Calculated properties

Task: estimate the r2SCAN meta-GGA result for an In atom (neighbours O at 2.12, 2.17, 2.17, 2.22, 2.26 and 2.27 Å; nearest metal Ga at 2.97 Å) in amorphous-phase InGaZnO4 (pristine structure from quench run 8) (remark: not checked against measurements; a learned potential made the glass).
Answer: initial-state contribution to the In 1s binding energy shift from the average over In atoms in the defect-free film 0.30 eV

Q: What does r2SCAN meta-GGA give for an In atom (bonded to 5 O; to 6 O without the defect; 2.60 Å from the defect) at an O vacancy holding two H (charge +2; as one H on metal and a hydroxyl; the missing O was bonded to 1 In and 3 Zn; nearest metals Zn at 1.9 Å, Zn at 2.0 Å, Zn at 2.4 Å, In at 2.6 Å and Ga at 3.1 Å) in amorphous In-Ga-Zn-O (In:Ga:Zn = 1:1:4) (remark: not checked against measurements; a learned potential made the glass; without the cell's charged background, about 0.2 eV higher per unit of positive charge; with the core hole its sign may differ)?
A: The initial-state contribution to the In 1s binding energy shift from the average over In atoms in the defect-free film is 0.15 eV and the initial-state indium 1s core-electron binding energy minus that of the same atom without the defect is 0.59 eV.

Q: What does r2SCAN meta-GGA give for an In atom (bonded to 5 O and 1 H; to 6 O without the defect; 2.08 Å from the defect) at an O vacancy holding one H (charge +1; as H on metal; the missing O was bonded to 4 In; nearest metals In at 2.0 Å, In at 2.3 Å, In at 2.6 Å, In at 2.7 Å and Ga at 3.4 Å) in amorphous In-Ga-Zn-O (In:Ga:Zn = 10:1:1) (remark: not checked against measurements; a learned potential made the glass; without the cell's charged background, about 0.2 eV higher per unit of positive charge; with the core hole its sign may differ)?
A: The initial-state contribution to the In 1s binding energy shift from the average over In atoms in the defect-free film is 0.11 eV and the initial-state indium 1s core-electron binding energy minus that of the same atom without the defect is 0.36 eV.

Task: estimate the r2SCAN meta-GGA result for an In atom (neighbours O at 2.08, 2.09, 2.14, 2.18 and 2.20 Å; nearest metal In at 3.16 Å; 2.32 Å from the defect) at an O vacancy (charge +2; the missing O was bonded to 4 In; nearest metals In at 2.3 Å, In at 2.5 Å, In at 2.5 Å, In at 2.6 Å and In at 3.1 Å) in amorphous In2O3 (remark: not checked against measurements; a learned potential made the glass; without the cell's charged background, about 0.2 eV higher per unit of positive charge; with the core hole its sign may differ).
Answer: initial-state contribution to the In 1s binding energy shift from the average over In atoms in the defect-free film 0.22 eV and initial-state indium 1s core-electron binding energy minus that of the same atom without the defect 0.82 eV

Q: What does r2SCAN meta-GGA give for an In atom (bonded to 5 O; to 6 O without the defect; 2.60 Å from the defect) at an O vacancy (charge +2; the missing O was bonded to 4 In; nearest metals In at 2.3 Å, In at 2.3 Å, In at 2.6 Å, In at 2.6 Å and In at 3.3 Å) in amorphous In-Ga-Zn-O (In:Ga:Zn = 4:2:3) (remark: not checked against measurements; a learned potential made the glass; without the cell's charged background, about 0.2 eV higher per unit of positive charge; with the core hole its sign may differ)?
A: The initial-state contribution to the In 1s binding energy shift from the average over In atoms in the defect-free film is -0.04 eV and the initial-state indium 1s core-electron binding energy minus that of the same atom without the defect is 0.42 eV.

Task: estimate the r2SCAN meta-GGA result for an In atom (with a share of the trapped electrons; neighbours O at 2.09, 2.13, 2.24, 2.30 and 2.48 Å; nearest metal In at 2.82 Å; 5.06 Å from the defect) at interstitial H (charge -1; as a hydroxyl; nearest metals In at 2.4 Å, In at 2.6 Å, In at 2.6 Å, In at 2.9 Å and In at 3.0 Å) in amorphous In-Zn-O with In:Zn = 5:1 (remark: not checked against measurements; a learned potential made the glass; it may ionize in a larger cell; metals trap two of the electrons, and in HSE06 such forms are almost never as stable as charge +1; includes a lasting rearrangement of the glass; without the cell's charged background, about 0.2 eV higher per unit of positive charge; with the core hole its sign may differ).
Answer: initial-state contribution to the In 1s binding energy shift from the average over In atoms in the defect-free film -0.04 eV and initial-state indium 1s core-electron binding energy minus that of the same atom without the defect 0.36 eV

Task: estimate the r2SCAN meta-GGA result for an In atom (bonded to 5 O; 3.21 Å from the defect) at an O vacancy (charge +2; the missing O was bonded to 2 In and 1 Ga; nearest metals In at 2.1 Å, Ga at 2.5 Å, In at 2.6 Å, In at 3.2 Å and In at 3.3 Å) in amorphous In-Ga-O with In:Ga = 1:1 (remark: not checked against measurements; a learned potential made the glass; includes a lasting rearrangement of the glass; without the cell's charged background, about 0.2 eV higher per unit of positive charge; with the core hole its sign may differ).
Answer: initial-state contribution to the In 1s binding energy shift from the average over In atoms in the defect-free film 0.08 eV and initial-state indium 1s core-electron binding energy minus that of the same atom without the defect 0.14 eV

Task: estimate the r2SCAN meta-GGA result for an In atom (bonded to 6 O; 2.21 Å from the defect) at an O vacancy (charge +2; the missing O was bonded to 4 In; nearest metals In at 2.2 Å, In at 2.5 Å, In at 2.6 Å, In at 2.6 Å and Zn at 2.9 Å) in amorphous In-Zn-O with In:Zn = 1:3 (remark: not checked against measurements; a learned potential made the glass; without the cell's charged background, about 0.2 eV higher per unit of positive charge; with the core hole its sign may differ).
Answer: initial-state contribution to the In 1s binding energy shift from the average over In atoms in the defect-free film 0.10 eV and initial-state indium 1s core-electron binding energy minus that of the same atom without the defect 0.38 eV

Q: What does r2SCAN meta-GGA give for an In atom (bonded to 5 O; 3.77 Å from the defect) at an O vacancy holding two H (charge +2; as one H on metal and a hydroxyl; the missing O was bonded to 2 In, 1 Ga and 1 Zn; nearest metals In at 1.6 Å, Ga at 2.4 Å, In at 2.5 Å, Zn at 2.8 Å and In at 3.7 Å) in amorphous In-Ga-Zn-O (In:Ga:Zn = 4:1:1) (remark: not checked against measurements; a learned potential made the glass; without the cell's charged background, about 0.2 eV higher per unit of positive charge; with the core hole its sign may differ)?
A: The initial-state contribution to the In 1s binding energy shift from the average over In atoms in the defect-free film is 0.09 eV and the initial-state indium 1s core-electron binding energy minus that of the same atom without the defect is -0.19 eV.

Task: estimate the r2SCAN meta-GGA result for an In atom (neighbours O at 2.14, 2.15, 2.22 and 2.27 Å; H at 1.77 Å; nearest metal Ga at 2.98 Å; 1.77 Å from the defect) at an O vacancy holding one H (charge +1; as H on metal; the missing O was bonded to 2 In and 1 Zn; nearest metals In at 1.9 Å, Zn at 2.3 Å, In at 2.6 Å, Ga at 2.9 Å and Ga at 3.3 Å) in amorphous In-Ga-Zn-O (In:Ga:Zn = 3:2:1) (remark: not checked against measurements; a learned potential made the glass; includes a lasting rearrangement of the glass; without the cell's charged background, about 0.2 eV higher per unit of positive charge; with the core hole its sign may differ).
Answer: initial-state contribution to the In 1s binding energy shift from the average over In atoms in the defect-free film 0.98 eV and initial-state indium 1s core-electron binding energy minus that of the same atom without the defect 0.48 eV

Task: estimate the r2SCAN meta-GGA result for an In atom (bonded to 5 O; 3.83 Å from the defect) at an O vacancy (charge 0; the missing O was bonded to 3 In and 1 Ga; nearest metals In at 2.1 Å, In at 2.1 Å, Ga at 2.2 Å, In at 2.4 Å and In at 2.6 Å) in amorphous In-Ga-Zn-O (In:Ga:Zn = 3:1:1) (remark: not checked against measurements; a learned potential made the glass; it may ionize in a larger cell; with the core hole its sign may differ).
Answer: initial-state contribution to the In 1s binding energy shift from the average over In atoms in the defect-free film 0.25 eV and initial-state indium 1s core-electron binding energy minus that of the same atom without the defect 0.16 eV

Task: estimate the r2SCAN meta-GGA result for an In atom (bonded to 6 O; 3.41 Å from the defect) at interstitial H (charge -1; as H on metal; nearest metals Zn at 1.6 Å, In at 2.1 Å, Ga at 2.7 Å, Zn at 2.8 Å and In at 3.2 Å) in amorphous In-Ga-Zn-O (In:Ga:Zn = 2:1:1) (remark: not checked against measurements; a learned potential made the glass; usually not the lowest form at this charge; without the cell's charged background, about 0.2 eV higher per unit of positive charge; with the core hole its sign may differ).
Answer: initial-state contribution to the In 1s binding energy shift from the average over In atoms in the defect-free film -0.06 eV and initial-state indium 1s core-electron binding energy minus that of the same atom without the defect 0.02 eV